{"formula": "ZnCdBr₄", "case": "freestanding sheet", "xc": "DFT-PBEsol", "calculated smallest direct gap [eV]": 3.401}